First-principles data

Within r²SCAN+rVV10, In/Cu(100) surface alloy with 0.25 ML In in the top layer (remark: the added element's arrangement is assumed) is found to have an E_d − E_F (outermost-layer Cu atoms) of -2.74 eV.